Simulation summary

Ta3Cr8Ga (P3m1), neutral Ta vacancy (next to 12 Cr, 3 Ga and 1 Ta), 36-atom cell | r2SCAN | DOS near EF (about ±0.4 eV) 0.865 states/eV per atom
SrCoAsO6 (P312), (11-20) surface, 9.7 Å film | HSE06 | mean nearest-neighbour distance 1.818 Å | slab thickness between the outermost nuclei 9.169 Å | shortest interatomic distance 1.614 Å